Calculated properties

formula	space group	case	theory	remark	substitution energy [eV]
titanium tantalum carbide TiTaC2	R-3m	vanadium on the Ta site, 1/7 substitution	rev-vdW-DF2	doubtful: it includes the strain energy of another functional's geometry	0.7